At the rev-vdW-DF2//r2SCAN+rVV10 level, partially Cl-substituted Si(100)-(2×1):H (one H per dimer atom, 3.4 H nm⁻² exchanged for Cl) (1.18 nm² cell) (remark: r2SCAN+rVV10 missed its lab check on level shifts) shows a shift of the vacuum level from the unmodified surface (against the potential deep in the slab) of 0.66 eV.
According to PBEsol on HSE06 geometries, P on N's site in wurtzite GaN (P63mc) (charge +1, spin 1/2, about C1 symmetry, nucleus: N with 4 Ga at 1.92 to 1.97 Å, 3.22 Å from the atom with the most spin) has an isotropic ¹⁴N hyperfine coupling a of 3.28 MHz, an axial ¹⁴N hyperfine coupling b (A∥ = a + 2b) of 3.61 MHz, a quadrupole coupling eQVzz/h of ¹⁴N of -0.28 MHz and a net spin on the atom (in its Voronoi cell) of 0.069 electrons.
According to B3LYP-D4/C-PCM with no outer waters, [Au(OH)$_2$(H$_2$O)$_2$]⁺ dissolved in water (square planar, singlet) has a bond length from Au to hydroxide of 1.949 Å and a bond length from Au to water of 2.087 Å.
At the HSE06 ΔSCF on r2SCAN geometries level, an O atom (of a hydroxyl; neighbours Zn at 1.98 Å (which has 4 O), In at 2.28 Å (5 O); H at 0.987 Å; 0.99 Å from the defect) at interstitial H (charge +1; as a hydroxyl; nearest metals Zn at 2.3 Å, In at 2.7 Å, Zn at 2.7 Å, Zn at 2.8 Å and In at 2.8 Å) in a-InZnO (In:Zn = 1:3) (remark: a learned potential made the glass; without the cell's charged background, about 0.2 eV higher per unit of positive charge) shows a core-level O 1s binding-energy shift (relative to its element's mean in the defect-free film) of 1.19 eV.
According to rev-vdW-DF2//r2SCAN+rVV10, WF6 adsorbed on aminated monoclinic HfO2(001), with 3.8 bridging NH2 and 3.8 bridging OH per nm² (coverage 0.95 per nm², reacted: split into WNH2F5 (with NH2 from the surface, on Hf and O) and F (on Hf), 1 W-F bond opened) (remark: not checked against measurements; the surface is metastable, as it has a lower form; other products may be lower) has a reactive adsorption energy from the gas (negative if exothermic) of -1.57 eV.
According to rev-vdW-DF2, the reaction CH3C(CH2)NH2* → CH2C(CH2)NH2* + H* on Si-terminated NiSi2(111) has a C-H distance in the transition state (breaking bond) of 1.66 Å, a magnitude of the transition state's imaginary frequency (rigid slab) of 663 cm-1, a net Bader charge on the adsorbate in the transition state of -0.69 e and a zero-point correction to the forward barrier of -0.17 eV.
At the LAK on r2SCAN geometries level, a Ga atom (bonded to 4 O; 2.70 Å from the defect) at interstitial H (charge -1; as a hydroxyl; nearest metals Ga at 2.3 Å, Zn at 2.5 Å, Ga at 2.7 Å, Ga at 2.8 Å and Zn at 3.0 Å) in low-density amorphous InGaZnO$_4$ (4.75 g/cm³) (remark: such values missed their lab check; a learned potential made the glass; it may ionize in a larger cell; metals trap two of the electrons, and in HSE06 such forms are almost never as stable as charge +1; includes a lasting rearrangement of the glass) shows a quadrupole coupling C_Q of ⁷¹Ga of 18.6 MHz.
At the r²SCAN level, an Al atom (bonded to 4 O at 1.85 to 1.99 Å; 1.6 Å from the defect's centre; 3.1 Å into the amorphous Al2O3 from the electrode's outer plane) at an O vacancy (2.0 Å into the amorphous Al2O3 from the electrode's outer plane) in a stack of amorphous Al$_2$O$_3$ film with TaN(001) top and bottom electrodes and 4.8 × 10¹⁴ cm⁻² of extra oxygen (remark: one small model of the interface; the stack has a lower, rebuilt form; a lower structure may be missing) shows a Bader charge of Al (ground state) of 1.99 e and a gain of electrons on the atom with a core hole (in the bands within about 1 eV of the Fermi level) of -0.13.
At the ωB97M-V//PBE0-D3(BJ) level, the gas-phase reaction VOCl3 + NH3 → VOCl2(NH2) + HCl (remark: not checked against measurements) shows a reaction enthalpy at 298 K of 21.5 kJ/mol, a Gibbs energy of reaction at 298 K and 1 bar of 21 kJ/mol, a Gibbs energy of reaction at 500 K and 1 bar of 20 kJ/mol and a Gibbs energy of reaction at 700 K and 1 bar of 18 kJ/mol.
At the rev-vdW-DF2 level, SiCl$_3$F(ads) on Si-terminated WSi$_2$(112), tetragonal phase shows a zero-point energy change on adsorption of 0.02 eV, a net Bader charge on the adsorbate of -0.04 e, a work function change on adsorption (one adsorbate per 1.24 nm²) of 0.08 eV and a highest harmonic wavenumber of the adsorbate of 899 cm-1.
At the B2GP-PLYP-D3(BJ)//ωB97X-D3(BJ) level, the splitting of a free SnF$_3$ molecule into neutral SnF$_2$ and F fragments (remark: not checked against measurements) shows a bond dissociation energy at 0 K of 2.48 eV.
According to transition-state theory on optB88-vdW//r2SCAN+rVV10, the reaction Ru(tmm)(CO)3 → Ru(tmm)(CO)2* + CO* (Ru(tmm)(CO)3 = tricarbonyl(trimethylenemethane)ruthenium) on clean W(110) surface (1.13 nm² cell, gas at 10 Pa) (remark: r2SCAN+rVV10 missed its lab check on sticking probabilities; the adsorbed molecule has a nearly broken bond; the product can fall back, so it assumes a further step that takes 1 s; with estimated vibrations) has a log10 of the net rate per site in s⁻¹, ignoring competing reactions (150 °C) of 2.7, a log10 of the net rate per site in s⁻¹, ignoring competing reactions (250 °C) of 2.2, a log10 of the net rate per site in s⁻¹, ignoring competing reactions (350 °C) of 1.8 and a log10 of the net rate per site in s⁻¹, ignoring competing reactions (450 °C) of 1.6.
At the CCSD(T)//PBE0-D3(BJ) level, the gas-phase reaction PF2 → PF + F shows a bond dissociation enthalpy at 298 K of 490.3 kJ/mol.
According to harmonic transition-state theory on r2SCAN+rVV10//rev-vdW-DF2, scission of surface-bound CCHCHCHC into surface-bound CHCHCHC and a carbon adatom on the Si termination of Mo$_3$Si(110) (remark: the same calculation in rev-vdW-DF2 missed its lab check on barriers; the barrier may be too low, as DFT didn't follow the whole path) has a log10 of the forward rate constant in s⁻¹ (200 °C) of -2.9, a log10 of the forward rate constant in s⁻¹ (300 °C) of -0.1, a log10 of the forward rate constant in s⁻¹ (400 °C) of 1.9 and a log10 of the backward rate constant in s⁻¹ (300 °C, per site at unit coverages) of 5.8.
According to r2SCAN+rVV10 on rev-vdW-DF2 geometries, an ordered monolayer of the carboxylic acid C9H18O2 (R-COOH → RCOO* + H*, R = octyl, H* on a surface anion) on unmodified Cu$_2$O (111) surface (remark: this kind of calculation missed its lab check; a non-stoichiometric surface may be more stable; at one density or more, not every molecule is bonded to the surface; at one density or more, protons moved, so the layer isn't quite the equation's product; at one density or more, includes a rearrangement of the surface) has a packing density with the lowest energy per molecule (out of 3.23 and 4.84) of 3.23 molecules/nm².
According to rev-vdW-DF2, NbCl5 adsorbed on Ir(111), with a quarter layer of O in fcc hollows (2×2) (coverage 0.98 per nm², reacted: split into NbCl4 (on Ir and O) and Cl (on Ir), 1 Nb-Cl bond opened) (remark: not checked against measurements; other products may be lower) has a reactive adsorption energy from the gas (negative if exothermic) of -2.98 eV.
At the optB88-vdW//rev-vdW-DF2 level, the surface reaction AlClF_ads → AlF_ads + Cl_ads on CoAl(110), Al/Co termination (remark: the same calculation in rev-vdW-DF2 missed its lab check) shows an activation barrier from the adsorbed reactant of 0.20 eV.
At the HSE06 on r2SCAN geometries level, ordered C-for-Al substitution (1 per 8 Al sites) in AlN (P6$_3$mc) (wurtzite structure, neutral Al7CN8 cell of symmetry P3m1, in shear on (10-10) along [-12-10], other stresses relaxed) (remark: on a coarse k-mesh that may miss the band edges) shows a band gap (from the highest filled to the lowest empty level, so zero if the guest adds carriers, at r2SCAN's highest stress) of 0.00 eV.
According to RPBE//r2SCAN+rVV10, initially bare α-Al2O3(0001), after adsorbing 7.3 HBr per nm² (1.37 nm² cell) (remark: a rebuilt layer, which a real surface needn't reach) has a shift of the vacuum level from the unmodified surface (against the potential deep in the slab) of 2.31 eV.
At the HSE06 on r2SCAN+rVV10 geometries level, a freestanding (100)-oriented rutile TiO$_2$ (P42/mnm) film 6 cation layers thick (at +2% biaxial strain, bare) (remark: not checked against measurements; the k-mesh can miss a band edge) shows an electron affinity (from the bulk band edge, mean of both faces) of 5.03 eV.
According to PBE0-D3(BJ)//ωB97X-D3(BJ), the electron-induced ion-pair dissociation of gaseous TiF$_4$(PH$_3$) into PH$_3$⁺ and TiF$_4$⁻ (remark: not checked against measurements) has a thermochemical threshold energy at 0 K of 8.37 eV.
According to r2SCAN+rVV10, Pca2_1 HfO$_2$:(La,Sc) with 3.12% La and 3.12% Sc on the cation sublattice and 1.56% charge-compensating V_O on the O sublattice (stress-free, one quasi-random Hf30LaScO63 cell, lowest unconstrained path found for polarization reversal in 32 formula units) (remark: not checked against measurements) has a switching barrier of 49.8 meV per formula unit.
According to HSE06, Sb incorporated on the Ga sublattice in 3C-GaP has a zero phonon line (electron capture at charge +2) of 1.22 eV, a relaxation energy (electron capture at charge +2) of 0.32 eV, a mean phonon energy (electron capture at charge +2) of 37 meV, a lower bound on the Huang Rhys factor (electron capture at charge +2) of 8.6, a classical barrier to nonradiative capture (electron capture at charge +2) of 0.63 eV and an emission peak if radiative (electron capture at charge +2) of 0.90 eV.
At the LAK on r2SCAN geometries level, an O atom (bonded to 1 In and 3 Zn at 1.94 to 2.14 Å) in amorphous 1:3:2 indium-gallium-zinc oxide (defect-free, quenched sample 2) (remark: such values missed their lab check; a learned potential made the glass) shows a quadrupole coupling C_Q of ¹⁷O of -2.34 MHz.